Computed values

We ran DFT-r2SCAN on Ca6 S3 Se1 Te2 (space group C2, no. 5) and found that its formation energy is -2.20 eV/atom. When Cu substituting for Mg in Mg2InSbN4 (space group Pmn21) (1 in 8) is calculated with DFT-HSE06, the calculated widest gap near the Fermi level is 1.938 eV, the calculated gap between filled and empty levels is 1.938 eV, the net spin moment of the cell is 1 μB and the largest spin moment on one atom is 0.679 μB. We ran DFT-HSE06 on N4 Ti1 W3 (space group Imm2, no. 44) (remark: doubtful: it includes the strain energy of another functional's geometry) and found that its formation energy is -0.60 eV/atom. We ran r²SCAN+SOC on the Pb_Sb defect (site 3 of 3) in La4 Ni3 Sb8 (space group Fmm2, no. 42) (substituted fraction x = 1/16) and found that its density of states within about 0.4 eV of the Fermi level is 0.543 states/eV per atom.